Computed values

Crystal & Case & Functional & Remark & Average absolute value of e²qQ/h (C_Q) for ⁷¹Ga at 25 such sites occupied by gallium [MHz] & Smallest magnitude of the ⁷¹Ga quadrupole coupling constant C_Q over 25 sites where the metal is Ga [MHz] & Maximum magnitude of C_Q(⁷¹Ga) over 25 such Ga sites [MHz] & ⁷¹Ga NMR C_Q magnitude spread (1σ, 25 sites where that atom is Ga) [MHz] \\
\hline
amorphous form of InGaZnO$_4$ & metal with a share of the trapped electrons at an O vacancy holding one H (charge -1; with two electrons trapped on metals) & r2SCAN & such values missed their lab check; a learned potential made the glass; some sites may ionize in a larger cell; some sites aren't minima in HSE06; some sites include a lasting rearrangement of the glass; most sites are probably less stable than at charge +1 & 20.7 & 10.5 & 40.4 & 7.2 \\